First-principles data

With PET-OMat-S (machine-learned potential), we obtain for monoclinic Sn2GeSi21 (Cm, no. 8) a compression modulus of 79 GPa.
Calculations on trigonal Al6As2PSb3 (P31m, no. 157) with PET-MAD-S 1.6 (machine-learned potential) yield a compression modulus of 60 GPa.